Computed values

Compound  Symmetry  System  Method  Remark  Result
initially bare monoclinic WO₃ (001) surface at a HF coverage of 0.9 nm⁻²  -  1.08 nm² slab cell  r2SCAN+rVV10  from a provisional projection  ICOHP(H-F), mean for added H bonded to 1 F -8.33 eV; mean ICOBI per H–F bond, added H with 1 F neighbors 0.56
a-In₂O₃  -  O atom (bonded to 3 In at 2.06 to 2.25 Å), defect-free, melt-quenched sample 7  r2SCAN with semicore states  such values missed their lab check; a learned potential made the glass  ¹⁷O C_Q 5.00 MHz
CaO in the rock-salt structure with Be occupying 4 of the 16 Ca sites in the cell  -  space group P1, single quasi-random configuration, relaxed stress-free cell, referred to pseudocubic axes a ≤ b ≤ c  DFT (LDA)  not checked against measurements; includes local shifts around the defects  average polar displacement of Ca along a 0.014 Å; mean Ca polar displacement ⟨ub⟩ 0.056 Å; polar displacement parallel to c averaged over calcium sites 0.037 Å; ionic polarisation using formal charges 15.6 μC/cm²
alpha-quartz SiO₂  P3₂21, No. 154  Zr on the Si site complexed with Zr on the Si site (Zr_Si–Zr_Si), charge -1, spin 1/2, about C1 symmetry, nucleus: O with 2 Zr at 1.93 to 1.98 Å, 1.98 Å from the atom with the most spin  DD-PBE0 on HSE06 geometries  a lower, rearranged state exists; the sign means little, as η is near 1  electric quadrupole interaction constant eQV_zz/h of O-17 -1.36 MHz
monoclinic ZrO₂  P2₁/c, No. 14  C on the O site complexed with Hf on the Zr site (C_O–Hf_Zr), charge +3, spin 1/2, on the O site with 3 Zr at a mean 2.09 Å, about C1 symmetry, nucleus: O with 1 C at 1.39 Å and 3 Zr at 2.21 to 2.63 Å, 1.39 Å from the atom with the most spin  DD-PBE0 on HSE06 geometries  -  isotropic part of the ¹⁷O hyperfine tensor -9.28 MHz; anisotropic ¹⁷O hyperfine coupling constant b (A∥ = a + 2b) -14.8 MHz; electric quadrupole interaction constant eQV_zz/h of O-17 -7.75 MHz; net unpaired spin inside the atomic Voronoi polyhedron 0.094 electrons
beta-Ga₂O₃  -  Be on the Ga site complexed with C on the O site (Be_Ga–C_O), charge +3, on the Ga site with 6 O at 1.94 to 2.07 Å and the O site with 4 Ga at 1.87 to 2.07 Å, atom: C with 2 O at 1.30 Å and 1 Ga at 2.07 Å, part of the defect  r2SCAN ΔSCF  such values missed their lab check; less sure, as charge may have moved towards the hole  C 1s binding energy minus that of interstitial carbon in charge state +4 -3.00 eV; final-state contribution to the C 1s core-level shift relative to interstitial C in charge state +4 -0.45 eV
ordered Hf₀.₅Zr₀.₅O₂  Pc, No. 7  N on the O site complexed with W on the Hf site (N_O–W_Hf), polar orthorhombic phase, Hf and Zr in alternate (001) planes, charge -1, spin 1, on the O site with 2 Hf and 2 Zr at a mean 2.19 Å, about C1 symmetry  hybrid DFT (HSE06)  -  total hafnium spin population 0.03 electrons; total nitrogen spin population 0.07 electrons; total oxygen spin population 0.33 electrons; total tungsten spin population 1.50 electrons; total zirconium spin population 0.07 electrons
Ge at the coincidence interface of Ru(0001) with N-terminated TiN(111)  -  one solute atom per 1.01 nm², matched at 16:13 surface cells, rotated by 13.9°, TiN strained by 0.3% and 0.3%  DFT-PBEsol  the same calculation in r2SCAN missed its lab check; an idealized interface, with no sites tried inside the TiN  Δ(2γ_int) per solute atom in the Rice-Wang model, solute on the TiN fracture surface (negative = embrittling) -1.62 eV
dissociation of adsorbed CH₂CHC into CHCHC* and H* on Si-terminated Mo₅Si₃(110)  -  -  harmonic transition-state theory on rev-vdW-DF2  this method missed its lab check on barriers  200 °C forward rate constant, log10(k/s⁻¹) 0.1; 300 °C forward rate constant, log10(k/s⁻¹) 2.4; 400 °C forward rate constant, log10(k/s⁻¹) 4.0; log10(k_rev/s⁻¹) at 300 °C, per site at unit coverages 3.4
O vacancy near the interface of SiO₂ on Si₀.₅Ge₀.₅(001) at the in-plane lattice constant of Si  -  layer: amorphous SiO₂, distance from interface 1: 0.4 Å, bonded atoms: 2 Si  DFT (r2SCAN)  one site in one model; one charge is only metastable; the same calculation in HSE06 missed its lab check  E(+2/+1) − EV, with EV of Si₀.₅Ge₀.₅ -0.36 eV; E(+2/0) − EV, with EV of Si₀.₅Ge₀.₅ -1.74 eV; E(+1/0) − EV, with EV of Si₀.₅Ge₀.₅ -3.12 eV
W(110)-(2×1)-O with O in threefold hollows at half-monolayer coverage  -  band of the skeletal bend at N bonded to two C and two W (mixed with the rock of CH3 bonded to N; symmetric W-N stretch of N bonded to two C and two W; the higher in wavenumber of 2 such; one mode per cell) at the reacting site after the step SiMe3(NMe2) → SiMe3* + NMe2*, 1.1 nm² per periodic cell  DFT-PBEsol  such values missed their lab check in r2SCAN+rVV10; the product may have lower forms  harmonic frequency 525 cm-1
O vacancy that has trapped two H in amorphous In–Ga–Zn oxide of composition In:Ga:Zn = 1:1:4  -  averaged over sites  DD-PBE0 + transition-state theory with r2SCAN prefactors  a learned potential made the glass; not checked against measurements  log10 of the lowest-barrier hop rate per second, two H on metals → one H on metal + hydroxyl, charge 0, 100 °C -6.6; log10 of the lowest-barrier hop rate per second, two H on metals → one H on metal + hydroxyl, charge 0, 250 °C -1.1; log10 of the lowest-barrier hop rate per second, two H on metals → one H on metal + hydroxyl, charge 0, 400 °C 2.1
the gas-phase dissociative ionization e⁻ + W(CO)5(py) → W(CO)4(py) + CO⁺ + 2 e⁻  -  py: pyridine  B2GP-PLYP-D3(BJ)//ωB97X-D3(BJ)  not checked against measurements  thermochemical threshold at 0 K 15.91 eV
amorphous In-Ga-Zn-O (In:Ga:Zn = 1:2:1)  -  O atom (bonded to 2 In and 1 Ga; 3.55 Å from the defect) at an O vacancy holding two H (charge 0; as two H on metals; the missing O was bonded to 2 Ga and 1 Zn; nearest metals Zn at 1.7 Å, Ga at 1.9 Å, Ga at 2.1 Å, Ga at 3.1 Å and Zn at 3.3 Å)  HSE06 on r2SCAN geometries  such values missed their lab check; a learned potential made the glass  ¹⁷O C_Q 4.90 MHz
ferroelectric orthorhombic HfO₂  -  Ti on the Hf site complexed with an O monovacancy (Ti_Hf–V_O), charge -2, spin 1, on the O site with 4 Hf at a mean 2.18 Å, about C1 symmetry, nucleus: Hf with 6 O at 2.03 to 2.23 Å, 3.72 Å from the atom with the most spin  hybrid DFT (HSE06)  hardly checked against measurements for such a metal; the electron may be partly the host's own; the isotropic part lacks core polarization  hafnium-177 hyperfine interaction tensor eigenvalue closest to zero 5.53 MHz; principal component of A(¹⁷⁷Hf) with the second-largest magnitude 5.99 MHz; hafnium-177 hyperfine interaction tensor eigenvalue farthest from zero 7.80 MHz
B4 ZnO  -  Pd on the Zn site (Pd_Zn), charge 0, spin 1, about Cs symmetry, nucleus: Zn with 4 O at 1.96 to 1.99 Å, 3.12 Å from the atom with the most spin, mean of 2 alike  r2SCAN on HSE06 geometries  the isotropic part lacks core polarization  isotropic hyperfine coupling constant of ⁶⁷Zn -2.06 MHz; b(⁶⁷Zn) (hyperfine convention A∥ = a + 2b) -0.23 MHz